[DFT (PBE)] Al2AsIn2P3 in Pmm2, orthorhombic: lattice constant a = 4.090 Å, b-axis lattice constant = 8.156 Å, unit-cell edge length c = 5.784 Å, density = 3.885 g/cc, average nearest-neighbor distance = 2.457 Å, average distance from Al to its 4 nearest neighbors = 2.429 Å